Calculated properties

ZrSnS2Se2 in C2, 1 + 1 superlattice by mBJ -> conduction-band effective mass 0.73 m0